{"formula": "Hg4BeSe5", "sg": "I-4", "xc": "r2SCAN+rVV10", "formation energy per atom [eV/atom]": -0.36}